Simulation summary

DFT-LDA run on tetragonal Pd3CuZn2 (space group #123) finished: formation enthalpy = -0.45 eV per atom
r²SCAN+D4 run on tetragonal LaN2 (space group #139) finished: calculated band gap = 0.00 eV
HSE12 run on delta′-NbN (space group P63/mmc), +1.6% uniaxial strain along [0001], other dimensions held finished: DOS near E_F (about ±0.2 eV) = 0.108 states/eV per atom, strain-induced change in total energy = 6.114 meV per atom, σ (uniaxial, tension positive) = 11.44 GPa
HISS run on monoclinic Ba2LiMgAu4Zn4 (space group #12) finished: cell volume per atom = 22.7 Å^3/atom